Q: What does LDA give for the (100) surface plane of PdPt2B (space group Cmcm, orthorhombic) (5.1 Å thick film)?
A: The density of states within about 0.2 eV of the Fermi level is 0.504 states/eV per atom.

Q: What does HSE06 give for the (110) surface plane of Pd4P (space group I4_1/a, tetragonal) (7.2 Å thick film)?
A: The density of states within about 0.2 eV of the Fermi level is 0.363 states/eV per atom.

Q: What does LAK give for H substituting for O (6-fold site) in Ba3SrNb2O9 (space group P-3m1) (1 in 18) (remark: doubtful: the moment doesn't fit the electron count, so bands are partly filled on this k-mesh)?
A: The net spin moment of the cell is 0.501 μB and the largest spin moment on one atom is 0.202 μB.

Task: estimate the PBEsol result for PdPtRhNb (space group I-4m2, tetragonal).
Answer: elastic constant C33 384.4 GPa, elastic constant C44 147.9 GPa and Poisson's ratio (Hill average) 0.308

Q: What does AM05 give for a substitutional Na impurity at the K site (site 1 of 2) in LaK3Br6 (space group R-3, rhombohedral) (on 1 of 12 sublattice sites) (remark: doubtful: it includes the strain energy of another functional's geometry)?
A: The substitution energy is 0.56 eV.

Task: estimate the r2SCAN result for the neutral Ga self-interstitial in Ga4Eu (space group I4/mmm, tetragonal) (25-atom simulation cell) (remark: doubtful).
Answer: density of states within about 0.4 eV of the Fermi level 0.581 states/eV per atom

Task: estimate the MACE-MPA-0 (machine-learned potential) result for Pb3S2Te (space group C2/c, monoclinic).
Answer: shear modulus (Hill average) 20.12 GPa, Young's modulus (Hill average) 51.57 GPa, Poisson's ratio (Hill average) 0.281, longitudinal speed of sound in a polycrystal 2.972 km/s, transverse speed of sound in a polycrystal 1.639 km/s and elastic Debye temperature 174.9 K

Q: What does PBEsol give for Ag4TeO4S (space group P213)?
A: The formation energy is -0.67 eV per atom.

Q: What does r2SCAN give for a substitutional Nb impurity at the Zr site in AuRh2Zr2 (space group P4/mbm, tetragonal) (on 1 of 12 sublattice sites)?
A: The lattice constant a is 7.405 Å, the lattice constant c is 3.249 Å, the mean distance from the doped site to its 6 nearest neighbours is 2.646 Å and the change in volume per atom is -0.640 %.

Task: estimate the r2SCAN+D3(BJ)-ATM result for the (11-20) surface of La6NbO12 (space group R-3) (10.2 Å film).
Answer: work function 4.15 eV

Task: estimate the PBEsol result for AgAu4Mn (space group P4/mmm, tetragonal) (remark: not the ground state).
Answer: volume 16.6 Å³ per atom

Task: estimate the PBEsol+DMFT result for a substitutional Co impurity at the Ni site in SnNiMn (space group F-43m, cubic) (on 1 of 8 sublattice sites).
Answer: largest lasting moment of a d shell in the paramagnet 3.459 μB and largest instantaneous moment of a d shell 3.633 μB